Computed values

According to DFT-HSE06, Mn3In5O12 in P-6m2 has a calculated direct band gap of 1.64 eV.
According to DFT-r2SCAN, Re3C in R-3m has a G of 163 GPa and an elastic modulus (E) of 430 GPa.
According to r²SCAN+rVV10, SnSb2Se3S in Pnma, No. 62 has a calculated direct band gap of 0.65 eV.
According to DFT-r2SCAN, V11Mn8Al5 in C2/m, No. 12 has a magnetization M of 0.63 μB per atom.
According to DFT-r2SCAN, MnNi4Be2Ga in P4/nmm, No. 129 (remark: the magnetic order is undecided) has a maximum local moment m_max of 3.58 Bohr magnetons, a magnetic polarization J of 0.00 T, an abs(P(EF)) of 0.00 % and a min(E_non-FM) − EFM of -3 meV per magnetic atom.
According to DFT-r2SCAN, ZrNb2Fe5 in R3m, No. 160 has a magnetization M of 1.25 μB per atom.
At the DFT-r2SCAN level, Cr2Si in Cmcm, No. 63 shows a V/N of 12.6 Å3/atom.
At the DFT-r2SCAN level, SrCoMnN2 in P1, No. 1 shows a V/N of 13.9 Å3/atom.
At the DFT-r2SCAN level, WMnCo2 in P21/m, No. 11 shows a crystallographic density Dx of 11.85 g/cm3, an E_compound − E_competing phases of 252 meV atom⁻¹, an atomization energy per atom of 5.02 eV atom⁻¹ and a density of states at the Fermi level of 0.60 per eV per atom.
According to r²SCAN+rVV10, BaIn2Ge2As2 in Cmcm, No. 63 has a V/N of 28.0 Å3/atom.
At the an optimally tuned hybrid (PBE-based, with a spin-orbit correction) level, chalcopyrite CGSe shows a calculated Eg^dir − Eg (optimally tuned hybrid) of 0.00 eV.
At the r²SCAN+rVV10 level, ScSbN in I4/mmm, No. 139 shows a crystallographic density Dx of 5.51 g/cm3, an E_compound − E_competing phases of 296 meV atom⁻¹, an atomization energy per atom of 5.14 eV atom⁻¹ and a density of states at the Fermi level of 0.22 per eV per atom.
According to DFT-r2SCAN, SrCo2NbN3 in P21/c, No. 14 has a magnetization M of 0.00 μB per atom.
According to r²SCAN+rVV10, Y3BiO6 in P1 has a V/N of 15.3 Å3/atom.
According to DFT-r2SCAN, Sr3Sn in Pm-3m, No. 221 has an incompressibility of 24 GPa.
According to r²SCAN+rVV10, Ge2Bi5 in R-3m has a V/N of 29.2 Å3/atom.